Relaxed structures from a DFT study of a Ge dangling bond (backed by three Si) near the interface of SiO2 on relaxed Si0.75Ge0.25(001)

They can include metastable forms and reference structures, such as a clean host or a free molecule. Learned potentials proposed many of the starting structures, and made any amorphous part.

A reaction's end (FGe24H4O72Si112, net moment 1 μB), relaxed in r2SCAN:
213
Lattice="10.9898 0 0 0 10.9898 0 0.0872 0.6446 30.3031" pbc="T T T"
O 5.847 9.288 0.061
O 10.664 5.27 0.174
O 10.957 0.356 0.315
O 3.737 10.881 0.434
Ge 6.691 1.315 0.505
Ge 1.692 7.235 0.589
Si 4.688 4.72 0.731
Si 6.504 6.33 0.745
Si 1.022 1.509 0.816
Si 9.878 10.201 0.783
Si 9.509 4.391 0.915
Si 5.746 8.454 1.485
Si 2.845 0.369 1.755
Si 5.631 2.934 1.944
Si 2.879 5.647 1.946
Si 0.121 8.517 1.943
H 4.301 8.596 1.891
Si 8.201 0.208 2.042
Si 10.841 2.936 2.176
Si 8.188 5.71 2.253
Si 6.908 9.657 3.241
Si 1.604 9.821 3.219
Si 4.179 1.612 3.26
Si 1.429 4.3 3.299
Si 9.699 7.153 3.332
Si 9.551 1.518 3.477
Si 6.967 4.161 3.479
Si 4.154 6.911 3.452
Ge 5.514 0.108 4.603
Ge 0.097 0.112 4.659
Si 2.812 2.942 4.669
Ge 0.05 5.687 4.683
Si 2.86 8.437 4.684
Si 8.32 8.454 4.703
Ge 5.546 5.549 4.796
Si 8.307 2.883 4.879
Ge 6.881 1.478 6.134
Ge 1.448 1.558 6.078
Si 9.688 4.303 6.136
Ge 6.963 7.043 6.1
Ge 1.449 7.078 6.094
Si 4.175 9.781 6.09
Si 9.681 9.772 6.104
Si 4.122 4.229 6.163
Si 0.064 2.93 7.473
Si 5.509 2.877 7.509
Si 2.796 5.661 7.481
Si 8.317 5.655 7.496
Si 0.037 8.42 7.49
Si 5.547 8.429 7.455
Si 2.817 11.143 7.464
Si 8.324 11.131 7.482
Si 9.67 1.556 8.817
Si 1.438 4.276 8.829
Si 6.932 4.257 8.818
Si 9.653 7.046 8.845
Si 4.167 7.058 8.805
Si 1.444 9.773 8.827
Si 6.939 9.766 8.817
Si 4.145 1.528 8.856
Si 2.811 2.933 10.195
Si 8.322 2.919 10.187
Ge 5.524 5.646 10.176
Ge 11.013 5.624 10.202
Si 2.819 8.414 10.195
Si 8.284 8.424 10.187
Ge 5.55 11.137 10.212
Ge 0.053 11.154 10.208
Ge 1.454 1.589 11.627
Ge 6.956 1.575 11.619
Si 4.151 4.282 11.585
Si 9.643 4.254 11.612
Ge 1.44 7.014 11.591
Ge 6.912 7.053 11.594
Si 4.172 9.762 11.593
Si 9.631 9.768 11.562
Si 8.281 5.641 12.944
Si 10.973 8.381 12.894
Si 0.045 2.955 13.017
Si 5.553 2.995 12.961
Si 2.787 5.596 12.99
Si 5.503 8.405 12.988
Si 8.332 11.143 12.975
Si 2.859 11.163 12.954
Si 1.376 9.768 14.143
Si 4.253 1.587 14.297
Si 9.655 1.582 14.337
Si 4.079 7.032 14.317
Si 9.653 6.971 14.29
Si 6.967 9.733 14.291
Si 1.44 4.262 14.437
Si 6.875 4.396 14.361
Si 8.284 3.011 15.633
Si 2.642 8.407 15.568
Si 8.335 8.366 15.649
Ge 0.072 11.126 15.634
Si 2.827 2.818 15.746
Ge 5.673 11.164 15.659
Ge 0.062 5.715 15.817
Ge 5.465 5.799 15.793
Ge 3.744 10.137 16.704
Si 2.006 0.812 16.833
Si 10.113 9.329 16.853
Si 7.099 1.576 17.002
Si 0.877 7.694 16.974
Si 4.196 4.231 17.083
Si 6.878 7.246 17.139
Ge 9.742 4.131 17.182
H 10.746 3.067 17.641
O 8.345 0.95 17.899
O 7.521 6.119 18.114
O 3.26 5.074 18.187
O 6.291 8.385 18.181
H 3.929 9.74 18.157
Si 5.46 2.622 18.277
O 9.713 9.752 18.404
O 1.829 0.669 18.497
O 1.108 7.595 18.625
O 4.332 1.495 18.686
Si 8.725 5.419 18.928
Si 8.813 10.925 19.063
O 0.85 5.109 19.314
Si 2.883 1.506 19.405
O 2.219 2.957 19.369
Si 2.344 4.533 19.413
O 9.744 6.589 19.436
O 6.08 3.136 19.685
Si 0.355 6.609 19.667
Si 6.429 9.056 19.651
O 7.449 10.303 19.672
O 9.681 0.709 20.204
O 4.977 9.586 20.172
O 8.064 4.743 20.251
Si 6.611 4.22 20.741
O 5.515 5.405 20.834
O 6.961 7.988 20.764
O 3.112 1.063 20.927
O 2.951 4.91 20.853
O 3.765 7.38 20.874
O 0.741 6.919 21.198
Si 4.09 5.89 21.406
Si 4.161 8.862 21.381
Si 10.224 11.297 21.681
O 2.837 9.656 21.836
O 9.916 9.72 21.838
O 0.819 0.484 21.934
Si 2.402 11.202 22.095
O 6.781 3.477 22.154
Si 6.704 8.031 22.37
O 5.232 8.69 22.61
O 9.409 1.121 22.809
Si 0.415 6.644 22.754
O 6.817 6.536 22.948
O 4.025 5.858 23.016
O 10.905 5.15 23.133
O 10.094 7.492 23.124
O 7.803 8.917 23.137
Si 9.412 8.93 23.145
O 2.937 0.629 23.555
O 1.728 6.992 23.642
O 4.95 2.272 23.677
Si 6.325 3.101 23.652
Si 9.015 1.826 24.209
Si 3.085 6.334 24.249
O 7.444 2.136 24.275
O 9.854 3.176 24.342
Si 10.002 4.762 24.427
Si 7.013 5.877 24.414
O 6.183 4.484 24.493
O 8.573 5.507 24.546
O 9.881 9.583 24.509
Si 3.918 1.411 24.574
O 2.769 5.036 25.14
O 3.874 7.414 25.157
O 3.032 2.445 25.437
O 9.336 0.917 25.498
O 6.468 6.947 25.511
O 4.678 11.417 25.617
O 10.794 5.143 25.777
Si 10.051 10.501 25.787
O 0.652 10.686 25.99
Si 3.138 3.867 26.177
Si 5.107 7.542 26.21
O 5.221 9.087 26.682
O 4.572 4.078 26.89
Si 4.503 10.519 26.967
O 9.408 9.801 27.1
O 2.921 10.312 27.227
O 2.107 3.88 27.393
Si 10.527 5.114 27.36
Si 1.431 10.859 27.395
O 4.838 6.624 27.517
O 9.044 5.677 27.708
O 1.308 1.414 27.801
O 10.67 3.605 27.978
Si 5.11 5.103 28.015
O 0.636 6.125 28.016
O 6.679 4.739 28.149
Si 1.143 2.94 28.255
O 5.073 11.271 28.3
Si 10.069 9.519 28.547
O 0.648 9.961 28.495
Si 7.919 5.486 28.854
O 10.076 7.974 28.984
Si 0.3 6.956 29.362
O 4.408 4.945 29.469
O 7.327 6.853 29.534
H 7.61 2.514 29.67
O 9.276 10.341 29.684
O 1.56 3.024 29.808
Si 5.24 11.335 29.931
O 8.574 4.552 30.02
F 3.004 8.941 30.196

A reaction's end (FGe24H4O72Si112, net moment 1 μB), relaxed in r2SCAN:
213
Lattice="10.9898 0 0 0 10.9898 0 0.0872 0.6446 30.3031" pbc="T T T"
O 10.683 5.282 0.18
O 10.942 0.315 0.331
Ge 6.801 1.274 0.504
O 5.314 9.355 0.464
Ge 1.676 7.247 0.605
Si 4.719 4.717 0.702
Si 6.556 6.336 0.691
Si 1 1.473 0.81
Si 9.872 10.163 0.815
Si 9.536 4.379 0.905
Si 3.009 0.451 1.459
Si 5.744 8.336 1.677
H 2.972 9.997 1.844
Si 5.658 2.915 1.907
Si 2.907 5.677 1.923
Si 0.078 8.481 1.979
Si 8.24 0.206 2.087
Si 10.865 2.927 2.183
Si 8.189 5.685 2.243
Si 4.166 1.602 3.193
Si 4.191 7.172 3.214
Si 1.442 4.33 3.28
Si 6.934 9.681 3.283
Si 9.655 7.137 3.352
Si 9.52 1.58 3.51
Si 6.906 4.199 3.463
Si 1.308 9.768 3.482
Ge 5.482 0.125 4.59
Si 2.808 2.941 4.624
Ge 0.038 5.689 4.682
Ge 5.467 5.686 4.67
Si 2.825 8.463 4.687
Si 8.307 8.456 4.745
Ge 10.935 0.174 4.808
Si 8.242 2.94 4.883
Ge 6.842 1.499 6.129
Ge 1.441 1.592 6.086
Si 4.105 4.295 6.081
Si 9.664 4.319 6.138
Ge 6.917 7.046 6.092
Ge 1.433 7.083 6.094
Si 4.146 9.803 6.087
Si 9.593 9.779 6.199
Si 2.798 0.176 7.468
Si 8.244 0.163 7.53
Si 0.041 2.948 7.478
Si 5.477 2.935 7.465
Si 2.772 5.659 7.472
Si 8.289 5.672 7.49
Si 0.025 8.431 7.502
Si 5.514 8.444 7.451
Si 4.123 1.574 8.835
Si 9.643 1.57 8.82
Si 1.409 4.294 8.834
Si 6.909 4.272 8.811
Si 4.137 7.065 8.797
Si 9.625 7.064 8.844
Si 1.428 9.791 8.832
Si 6.877 9.78 8.845
Si 8.297 2.935 10.187
Si 2.784 2.951 10.194
Ge 10.984 5.642 10.205
Ge 5.501 5.66 10.17
Si 2.799 8.425 10.195
Si 8.255 8.441 10.189
Ge 5.504 11.172 10.217
Ge 11.018 11.167 10.209
Ge 1.435 1.599 11.625
Ge 6.935 1.588 11.621
Si 4.132 4.293 11.583
Si 9.622 4.265 11.614
Ge 1.418 7.027 11.592
Ge 6.891 7.061 11.593
Si 4.143 9.778 11.596
Si 9.61 9.779 11.563
Si 8.259 5.649 12.945
Si 10.953 8.393 12.895
Si 5.533 3.006 12.964
Si 11.018 2.964 13.016
Si 2.77 5.606 12.988
Si 5.485 8.417 12.984
Si 2.834 11.173 12.959
Si 8.313 11.152 12.976
Si 1.355 9.778 14.146
Si 4.238 1.592 14.299
Si 9.641 1.589 14.336
Si 4.066 7.04 14.315
Si 9.637 6.977 14.286
Si 6.952 9.736 14.291
Si 1.429 4.266 14.435
Si 6.857 4.402 14.366
Si 8.271 3.014 15.632
Si 2.629 8.415 15.563
Si 8.322 8.369 15.649
Ge 0.056 11.134 15.64
Ge 5.661 11.166 15.659
Si 2.815 2.822 15.751
Ge 0.048 5.719 15.808
Ge 5.45 5.807 15.799
Ge 3.732 10.139 16.707
Si 1.993 0.814 16.838
Si 10.101 9.331 16.849
Si 7.097 1.57 17.002
Si 0.865 7.695 16.962
Si 4.192 4.228 17.09
Si 6.875 7.244 17.145
Ge 9.736 4.132 17.174
H 10.743 3.069 17.628
O 8.343 0.951 17.907
O 7.514 6.112 18.117
O 3.253 5.06 18.198
O 6.302 8.388 18.189
H 3.922 9.738 18.158
Si 5.459 2.611 18.277
O 9.707 9.746 18.404
O 1.819 0.666 18.502
O 1.103 7.589 18.611
O 4.32 1.494 18.68
Si 8.723 5.411 18.925
Si 8.819 10.925 19.069
O 0.844 5.104 19.319
Si 2.877 1.495 19.411
O 2.209 2.946 19.395
Si 2.336 4.522 19.423
O 9.74 6.584 19.435
O 6.101 3.092 19.688
Si 0.352 6.609 19.657
Si 6.445 9.054 19.661
O 7.456 10.307 19.686
O 9.703 0.697 20.207
O 8.074 4.719 20.246
O 4.99 9.572 20.185
Si 6.63 4.178 20.742
O 5.526 5.355 20.826
O 6.986 7.984 20.769
O 3.124 1.036 20.927
O 2.945 4.905 20.86
O 3.801 7.354 20.889
O 0.748 6.94 21.181
Si 4.111 5.856 21.407
Si 4.185 8.838 21.395
Si 10.246 11.282 21.683
O 2.857 9.626 21.845
O 9.916 9.711 21.847
O 0.843 11.44 21.944
Si 2.427 11.173 22.101
O 6.81 3.432 22.154
Si 6.729 8.01 22.376
O 5.26 8.673 22.622
Si 0.444 6.638 22.735
O 9.45 1.125 22.809
O 6.83 6.504 22.927
O 4.059 5.8 23.015
O 10.924 5.141 23.088
O 10.142 7.493 23.15
O 7.83 8.875 23.165
Si 9.438 8.92 23.163
O 2.978 0.595 23.558
O 1.767 6.951 23.617
O 5.004 2.218 23.7
Si 6.372 3.059 23.66
Si 9.085 1.825 24.218
Si 3.107 6.276 24.236
O 7.509 2.121 24.297
O 9.916 3.18 24.342
Si 10.04 4.768 24.398
Si 7.037 5.842 24.39
O 6.215 4.448 24.485
O 8.599 5.486 24.512
O 9.91 9.592 24.518
Si 3.956 1.368 24.588
O 2.784 4.982 25.131
O 3.89 7.357 25.142
O 3.06 2.398 25.445
O 9.46 0.935 25.504
O 6.494 6.906 25.492
O 4.713 11.381 25.64
O 10.832 5.194 25.738
Si 10.129 10.497 25.798
O 0.739 10.607 26.016
Si 3.161 3.824 26.18
Si 5.128 7.486 26.183
O 5.234 9.028 26.639
O 4.603 4.037 26.878
Si 4.579 10.47 26.985
O 9.45 9.832 27.112
Si 10.55 5.128 27.318
O 3.002 10.36 27.344
O 2.14 3.849 27.404
Si 1.481 10.844 27.438
O 4.863 6.584 27.499
O 9.06 5.678 27.661
O 1.28 1.404 27.794
O 10.673 3.606 27.899
Si 5.134 5.066 28.003
O 0.654 6.115 28.016
Si 1.129 2.933 28.238
O 6.705 4.715 28.15
O 5.326 11.09 28.296
O 0.675 9.959 28.535
Si 10.091 9.522 28.561
Si 7.953 5.479 28.821
O 10.087 7.966 28.957
Si 0.311 6.958 29.355
O 4.419 4.926 29.45
O 7.376 6.861 29.486
H 7.749 2.484 29.696
O 9.27 10.305 29.71
O 1.463 3.036 29.807
Si 5.287 11.377 29.908
O 8.616 4.558 29.992
O 3.873 1.11 30.286
F 2.953 9.022 30.265

A reaction's end (FGe24H4O72Si112, net moment 1 μB), relaxed in r2SCAN:
213
Lattice="10.9898 0 0 0 10.9898 0 0.0872 0.6446 30.3031" pbc="T T T"
Ge 2.19 7.24 0.146
O 10.733 5.368 0.245
O 3.493 0.024 0.345
O 10.876 0.384 0.322
Ge 6.584 1.238 0.536
H 2.307 8.72 0.486
O 5.26 9.185 0.49
Si 4.704 4.707 0.686
Si 6.554 6.283 0.695
Si 0.925 1.554 0.818
Si 9.798 10.232 0.789
Si 9.561 4.442 0.906
Si 5.768 8.245 1.73
Si 2.713 0.415 1.771
Si 5.574 2.918 1.946
Si 2.899 5.715 1.878
Si 10.915 8.548 2.018
Si 8.156 0.247 2.067
Si 10.823 2.993 2.192
Si 8.176 5.678 2.251
Si 4.218 7.11 3.236
Si 1.519 9.807 3.195
Si 4.118 1.616 3.259
Si 1.435 4.371 3.255
Si 6.924 9.68 3.289
Si 9.602 7.152 3.382
Si 9.52 1.571 3.479
Si 6.916 4.162 3.468
Ge 5.475 0.128 4.607
Si 2.843 8.46 4.627
Ge 0.054 0.14 4.651
Si 2.784 2.991 4.651
Ge 0.032 5.712 4.675
Ge 5.497 5.655 4.691
Si 8.283 8.473 4.777
Si 8.265 2.917 4.888
Ge 6.854 1.496 6.132
Ge 1.423 1.595 6.059
Si 4.117 4.304 6.101
Si 9.668 4.328 6.13
Ge 1.446 7.109 6.063
Ge 6.908 7.051 6.114
Si 4.135 9.793 6.074
Si 9.671 9.802 6.121
Si 2.794 0.184 7.446
Si 8.298 0.163 7.488
Si 5.488 2.932 7.471
Si 0.037 2.951 7.468
Si 2.779 5.686 7.46
Si 8.296 5.677 7.491
Si 0.043 8.444 7.481
Si 5.503 8.45 7.457
Si 4.13 1.569 8.825
Si 9.651 1.577 8.817
Si 1.422 4.3 8.813
Si 6.918 4.276 8.812
Si 4.138 7.075 8.806
Si 9.643 7.073 8.829
Si 1.436 9.801 8.823
Si 6.912 9.783 8.811
Si 8.305 2.939 10.187
Si 2.795 2.956 10.182
Ge 10.999 5.647 10.19
Ge 5.508 5.665 10.17
Si 2.803 8.437 10.196
Si 8.27 8.444 10.177
Ge 0.038 11.174 10.204
Ge 5.531 11.171 10.194
Ge 1.447 1.607 11.619
Ge 6.942 1.591 11.617
Si 4.139 4.296 11.579
Si 9.635 4.273 11.605
Ge 1.426 7.032 11.588
Ge 6.903 7.068 11.586
Si 4.164 9.786 11.584
Si 9.619 9.785 11.557
Si 8.271 5.655 12.94
Si 10.962 8.398 12.891
Si 0.038 2.971 13.011
Si 5.541 3.01 12.96
Si 2.778 5.611 12.986
Si 5.497 8.423 12.98
Si 2.852 11.18 12.95
Si 8.322 11.157 12.972
Si 1.37 9.783 14.139
Si 4.25 1.597 14.3
Si 9.652 1.595 14.332
Si 4.077 7.045 14.312
Si 9.648 6.983 14.284
Si 6.963 9.742 14.29
Si 1.436 4.272 14.435
Si 6.869 4.406 14.36
Si 8.28 3.019 15.631
Si 2.638 8.419 15.562
Si 8.335 8.375 15.647
Ge 0.071 11.14 15.635
Si 2.822 2.826 15.749
Ge 5.675 11.171 15.661
Ge 0.055 5.725 15.811
Ge 5.461 5.81 15.794
Ge 3.743 10.143 16.704
Si 2.005 0.818 16.843
Si 10.112 9.341 16.851
Si 7.11 1.579 17.008
Si 0.872 7.7 16.967
Si 4.198 4.233 17.084
Si 6.886 7.25 17.138
Ge 9.737 4.141 17.18
H 10.744 3.077 17.634
O 8.358 0.97 17.92
O 7.52 6.126 18.124
O 3.258 5.063 18.192
O 6.307 8.406 18.167
H 3.929 9.739 18.155
Si 5.464 2.617 18.275
O 9.723 9.765 18.404
O 1.833 0.666 18.507
O 1.103 7.591 18.617
O 4.33 1.495 18.678
Si 8.722 5.418 18.936
Si 8.833 10.938 19.078
O 0.849 5.103 19.312
Si 2.89 1.498 19.417
O 2.218 2.947 19.39
Si 2.341 4.524 19.417
O 9.745 6.582 19.449
Si 6.452 9.062 19.643
O 6.092 3.11 19.686
Si 0.358 6.606 19.664
O 7.468 10.312 19.682
O 9.712 0.705 20.225
O 4.999 9.58 20.173
O 8.066 4.724 20.254
Si 6.61 4.203 20.74
O 6.991 7.977 20.734
O 5.519 5.394 20.79
O 3.143 1.052 20.936
O 2.947 4.909 20.855
O 3.779 7.371 20.866
O 0.759 6.924 21.189
Si 4.106 5.878 21.389
Si 4.19 8.845 21.38
Si 10.269 11.301 21.701
O 2.872 9.641 21.844
O 9.959 9.726 21.864
O 0.866 0.48 21.96
Si 2.449 11.188 22.114
O 6.737 3.466 22.161
Si 6.744 8 22.342
O 5.271 8.653 22.597
Si 0.457 6.629 22.746
O 9.471 1.144 22.829
O 6.876 6.496 22.894
O 4.075 5.823 22.997
O 10.935 5.133 23.106
O 7.84 8.882 23.114
O 10.157 7.493 23.151
Si 9.447 8.918 23.156
O 3.011 0.585 23.575
O 1.781 6.939 23.629
Si 6.352 3.105 23.684
O 5.01 2.23 23.788
Si 9.086 1.846 24.235
Si 3.14 6.29 24.237
O 7.525 2.195 24.283
O 9.961 3.172 24.406
Si 10.062 4.766 24.426
Si 7.062 5.875 24.38
O 6.205 4.502 24.503
O 8.612 5.47 24.52
O 9.871 9.575 24.532
Si 3.948 1.363 24.642
O 2.864 4.994 25.144
O 3.921 7.39 25.124
O 6.538 6.994 25.436
O 9.365 0.916 25.519
O 3.011 2.397 25.452
O 4.669 11.382 25.732
O 10.854 5.227 25.755
Si 10.058 10.491 25.806
O 0.662 10.658 26.013
Si 3.184 3.817 26.189
Si 5.158 7.492 26.174
O 5.215 9.018 26.713
O 4.634 3.926 26.899
O 9.405 9.797 27.119
Si 4.492 10.431 27.051
Si 10.568 5.161 27.337
O 2.903 10.27 27.307
O 2.158 3.903 27.411
O 4.942 6.476 27.4
Si 1.428 10.875 27.419
O 9.072 5.7 27.664
O 1.34 1.444 27.773
O 10.697 3.633 27.91
Si 5.183 4.993 27.983
O 0.648 6.152 28.055
Si 1.158 2.965 28.236
O 6.755 4.646 28.151
O 5.079 11.073 28.44
O 0.613 10.045 28.547
Si 10.05 9.551 28.578
Si 7.975 5.451 28.823
O 10.111 8.014 29.035
O 4.469 4.871 29.435
Si 0.355 7.017 29.397
F 3.673 7.762 29.352
O 7.371 6.821 29.489
H 7.429 2.444 29.648
O 9.202 10.354 29.692
O 1.5 3.041 29.807
O 8.678 4.551 29.991
Si 5.056 11.247 30.071

A reaction's end (FGe24H4O72Si112, net moment 1 μB), relaxed in r2SCAN:
213
Lattice="10.9898 0 0 0 10.9898 0 0.0872 0.6446 30.3031" pbc="T T T"
O 10.645 5.224 0.106
O 10.907 0.385 0.308
O 5.256 9.109 0.425
O 3.502 10.947 0.398
Ge 6.6 1.225 0.554
Ge 1.7 7.353 0.592
Si 4.682 4.724 0.683
Si 6.57 6.262 0.725
Si 0.953 1.546 0.83
Si 9.856 10.208 0.789
Si 9.512 4.368 0.891
Si 2.722 0.406 1.811
Si 5.784 8.231 1.757
Si 5.572 2.926 1.936
Si 2.871 5.715 1.883
Si 0.081 8.515 1.945
Si 8.201 0.226 2.055
Si 10.828 2.977 2.196
Si 8.212 5.668 2.258
Si 4.209 7.103 3.242
Si 1.526 9.834 3.244
Si 4.135 1.62 3.27
Si 1.446 4.347 3.275
Si 9.667 7.16 3.342
Si 6.939 9.691 3.282
Si 9.528 1.563 3.491
Si 6.925 4.163 3.464
Ge 5.492 0.13 4.61
Si 2.854 8.464 4.641
Ge 0.061 0.148 4.678
Si 2.792 2.975 4.668
Ge 0.049 5.708 4.674
Ge 5.503 5.65 4.687
Si 8.318 8.459 4.74
Si 8.27 2.917 4.887
Ge 6.867 1.496 6.138
Ge 1.433 1.588 6.08
Si 4.127 4.3 6.104
Si 9.679 4.326 6.127
Ge 6.933 7.048 6.092
Ge 1.458 7.103 6.069
Si 4.154 9.791 6.08
Si 9.674 9.795 6.122
Si 5.529 8.444 7.448
Si 2.808 0.175 7.455
Si 5.496 2.929 7.474
Si 0.048 2.952 7.473
Si 2.791 5.683 7.464
Si 8.307 5.674 7.486
Si 0.049 8.439 7.48
Si 8.308 11.147 7.49
Si 4.14 1.565 8.83
Si 9.661 1.573 8.817
Si 1.432 4.299 8.817
Si 6.928 4.275 8.81
Si 4.156 7.073 8.8
Si 9.651 7.069 8.829
Si 1.445 9.793 8.825
Si 6.924 9.78 8.814
Si 8.314 2.936 10.184
Si 2.804 2.953 10.184
Ge 11.007 5.644 10.192
Ge 5.519 5.662 10.169
Si 2.816 8.431 10.193
Si 8.281 8.44 10.179
Ge 0.049 11.17 10.204
Ge 5.54 11.167 10.196
Ge 1.455 1.604 11.621
Ge 6.952 1.588 11.616
Si 4.148 4.294 11.578
Si 9.643 4.269 11.605
Ge 1.437 7.029 11.586
Ge 6.912 7.066 11.587
Si 4.171 9.782 11.584
Si 9.629 9.782 11.557
Si 8.28 5.653 12.94
Si 10.972 8.396 12.89
Si 0.045 2.968 13.011
Si 5.549 3.007 12.959
Si 2.785 5.608 12.985
Si 5.504 8.42 12.98
Si 2.86 11.176 12.951
Si 8.331 11.154 12.971
Si 1.377 9.781 14.14
Si 4.256 1.594 14.298
Si 9.658 1.593 14.332
Si 4.082 7.044 14.31
Si 9.656 6.981 14.283
Si 6.97 9.741 14.289
Si 1.442 4.27 14.434
Si 6.875 4.405 14.358
Si 8.285 3.018 15.629
Si 2.643 8.417 15.563
Si 8.34 8.373 15.645
Ge 0.076 11.138 15.635
Si 2.826 2.822 15.746
Ge 5.68 11.17 15.661
Ge 0.062 5.725 15.811
Ge 5.466 5.808 15.791
Ge 3.748 10.142 16.705
Si 2.009 0.816 16.843
Si 10.115 9.34 16.85
Si 7.112 1.58 17.008
Si 0.877 7.701 16.969
Si 4.199 4.233 17.079
Si 6.887 7.252 17.136
Ge 9.74 4.141 17.177
H 10.747 3.076 17.63
O 8.361 0.972 17.918
O 7.518 6.126 18.12
O 3.258 5.066 18.183
O 6.31 8.408 18.165
H 3.932 9.739 18.156
Si 5.464 2.62 18.273
O 9.723 9.765 18.403
O 1.837 0.666 18.508
O 1.105 7.593 18.62
O 4.334 1.497 18.683
Si 8.722 5.419 18.931
Si 8.835 10.939 19.075
O 0.848 5.104 19.305
Si 2.892 1.502 19.417
O 2.22 2.951 19.382
Si 2.342 4.527 19.409
O 9.744 6.585 19.441
Si 6.452 9.066 19.641
O 6.086 3.126 19.683
Si 0.356 6.605 19.662
O 7.468 10.316 19.679
O 9.715 0.704 20.222
O 4.999 9.584 20.17
O 8.065 4.732 20.253
Si 6.607 4.216 20.737
O 6.992 7.983 20.734
O 2.949 4.912 20.846
O 5.518 5.409 20.794
O 3.138 1.062 20.94
O 3.77 7.378 20.863
O 0.749 6.913 21.191
Si 4.099 5.886 21.386
Si 4.187 8.851 21.376
Si 10.266 11.302 21.7
O 2.869 9.649 21.84
O 9.962 9.726 21.864
O 0.862 0.488 21.965
Si 2.445 11.195 22.116
O 6.734 3.477 22.156
Si 6.742 8.009 22.341
O 5.267 8.656 22.593
Si 0.44 6.628 22.748
O 9.455 1.14 22.823
O 6.881 6.506 22.897
O 4.057 5.832 22.994
O 10.927 5.133 23.124
O 10.132 7.488 23.139
O 7.833 8.899 23.113
Si 9.441 8.922 23.155
O 3.008 0.586 23.579
O 1.762 6.956 23.628
Si 6.339 3.116 23.676
O 4.988 2.255 23.773
Si 9.06 1.84 24.226
Si 3.124 6.31 24.231
O 7.499 2.188 24.272
O 9.933 3.167 24.399
Si 10.049 4.759 24.44
Si 7.059 5.883 24.383
O 6.201 4.511 24.499
O 8.608 5.481 24.54
O 9.876 9.567 24.534
Si 3.936 1.385 24.637
O 3.911 7.419 25.102
O 2.844 5.022 25.151
O 2.99 2.419 25.436
O 6.528 7.003 25.435
O 9.331 0.908 25.508
O 4.672 11.427 25.739
O 10.844 5.189 25.775
Si 10.044 10.494 25.804
O 0.644 10.687 26.014
Si 3.167 3.834 26.182
Si 5.146 7.516 26.154
O 5.22 9.047 26.683
O 4.619 3.945 26.885
Si 4.487 10.453 27.039
O 9.395 9.803 27.119
O 2.898 10.281 27.273
O 2.156 3.902 27.416
Si 10.586 5.152 27.362
O 4.903 6.503 27.38
Si 1.421 10.873 27.417
O 9.089 5.67 27.716
O 1.347 1.437 27.798
O 10.717 3.635 27.966
Si 5.166 5.022 27.961
O 0.676 6.181 28.019
O 6.737 4.671 28.107
Si 1.178 2.96 28.263
O 0.617 10.016 28.533
O 5.057 11.07 28.454
Si 10.05 9.531 28.57
Si 7.955 5.426 28.837
O 10.081 7.989 29.004
F 4.009 8.162 29.271
O 4.464 4.92 29.421
Si 0.319 6.983 29.387
O 7.362 6.802 29.507
H 7.384 2.387 29.611
O 9.23 10.34 29.702
O 1.557 3.031 29.827
H 4.526 8.76 29.808
O 8.562 4.481 30.026
Si 5.062 11.251 30.087
